formula	symmetry	theory	result
CdZnO₂	Pmn2₁	r²SCAN	electrons per atom (filled shells, Cd 4d) 9.9; band centre from the valence band top (filled shells, Cd 4d) -6.85 eV; electrons per atom (filled shells, Zn 3d) 9.9; band centre from the valence band top (filled shells, Zn 3d) -4.52 eV; electrons per atom (filled shells, O 2p) 5.4; band centre from the valence band top (filled shells, O 2p) -2.54 eV
Ca₂Ge₂Bi	Cmmm	r²SCAN+rVV10	electrons per atom (filled shells, Ge 4s) 1.5; band centre from the Fermi level (filled shells, Ge 4s) -8.81 eV; electrons per atom (filled shells, Ge 4p) 3.3; band centre from the Fermi level (filled shells, Ge 4p) -3.07 eV; electrons per atom (filled shells, Bi 6s) 1.9; band centre from the Fermi level (filled shells, Bi 6s) -10.96 eV
YInTe₂	Amm2	r²SCAN+rVV10	electrons per atom (filled shells, Y 4d) 2.0; electrons per atom (filled shells, In 5s) 1.4; band centre from the valence band top (filled shells, In 5s) -5.27 eV; electrons per atom (filled shells, In 5p) 1.7; electrons per atom (filled shells, Te 5s) 1.7; band centre from the valence band top (filled shells, Te 5s) -11.89 eV
Hf₄C₂SbP	P6̄m2	r²SCAN	electrons per atom (filled shells, Hf 5d) 3.0; electrons per atom (filled shells, C 2p) 3.4; band centre from the Fermi level (filled shells, C 2p) -3.59 eV; electrons per atom (filled shells, Sb 5s) 1.5; band centre from the Fermi level (filled shells, Sb 5s) -10.17 eV; electrons per atom (filled shells, Sb 5p) 3.5